Calculations on a surface Hf atom (bonded to 5 O and F, and to N of the adsorbate; 3.4 Å below the adsorbate-free surface's top heavy atom) beside intact adsorbed NF3 on a-HfO₂ with F coverage of 6.7 nm⁻² (coverage 0.84 per nm²) with r2SCAN ΔSCF on r2SCAN+rVV10 geometries (remark: its lab check passed, but had no case like this; one small patch, and a learned potential made the glass; the surface is metastable, as it has a lower form; at best metastable, as a reacted form is lower; less sure for a transition metal in a compound) yield a Hf 4f7/2 chemical shift referenced to the substrate's own Hf 4f7/2 line of 0.68 eV, an initial-state part of BE(Hf 4f7/2) − BE(substrate Hf 4f7/2) of 0.57 eV and a Hf 4f7/2 XPS shift due to final-state effects, measured from the substrate's own peak of 0.11 eV.